gaseous B(AsH3)⁻, triplet, in loosely held pieces, anion of: (arsine)boron | ωB97X-D3(BJ) | B–As interatomic distance: 3.438 Å